r²SCAN predicts that Sc$_{3}$Rh$_{2}$Ga$_{3}$Ge (P$\bar{6}$2m) has a resistivity times mean free path along worst axis of 16.7 ×10⁻¹⁶ Ω m². r2SCAN+rVV10 gives CrPSe$_{3}$ (Pnma) a volume of 22.4 Å³ per atom. HSE gives C$_{34}$H$_{24}$N$_{6}$O$_{10}$Zn$_{2}$ (P$\bar{1}$) a calculated least direct gap of 3.62 eV and a calculated band gap with spin-orbit coupling of 3.51 eV. r2SCAN+rVV10 predicts that K2MoO2S2 (C2/c) has an elastic constant (C46) of 2.0 GPa. r²SCAN gives CuLu<sub>2</sub>B<sub>4</sub>O<sub>10</sub> (No. 14) an electron mass (at 12° from [10−1]) of 10 m_e, an electron mass (along b) of 21 m_e and an electron mass (at 26° from [101]) of 25 m_e. r2SCAN+SOC predicts that Ag$_{2}$ZnSiS$_{4}$ (Pc) has a valence spin splitting of 2 meV, a valence spin splitting coefficient α of 0.08 eV Å and a conduction spin splitting of 0.00 meV. r2SCAN+rVV10 shifted to the HSE06 gap predicts that CsAgCl$_{4}$ (C2/c) has a refractive index at long wavelengths of 2.12, an electronic permittivity of 4.47, a refractive index at 589 nm of 2.56, a birefringence at long wavelengths of 0.380, a birefringence at 589 nm of 0.701 and an onset of direct absorption at 1 per μm of 2.23 eV. r²SCAN predicts that KAmO$_{4}$ (C2/c) has a field gradient Vzz (K) of -1.55 ×10²¹ V/m², a field gradient's asymmetry (K) of 0.53, a quadrupole coupling size (K) of 2.25 MHz and a highest NQR line (K) of 1.18 MHz. r2SCAN+rVV10 predicts that HgHfCl$_{6}$ (R$\bar{3}$) has a calculated band gap of 2.58 eV. r²SCAN gives LuNiAl$_{2}$ (Cmcm) a states at the Fermi level per eV per atom of its element (Lu 5d) of 0.57, a states at the Fermi level per eV per atom of its element (Lu 4f) of 0.002, a states at the Fermi level per eV per atom of its element (Ni 3d) of 0.25 and a states at the Fermi level per eV per atom of its element (Al 3p) of 0.25. r2SCAN+rVV10 predicts that C16H17NO (P21) has a gap slope with pressure of -80.1 meV/GPa, a calculated gap slope with log volume of 1.03 eV, a calculated least direct gap slope with log volume of 1.32 eV and a hydrostatic bulk modulus of 12.9 GPa. r2SCAN+U+rVV10 gives FeI$_{2}$Br (Imm2) an electron density of states mass of 3.0 m_e, an effective density of conduction states at 300 K of 1.3e+20 per cm³, a distance to the next conduction band of its spin of 0.19 eV, a hole mass of 0.77 m_e, a hole density of states mass of 3.4 m_e and an effective density of valence states at 300 K of 1.6e+20 per cm³.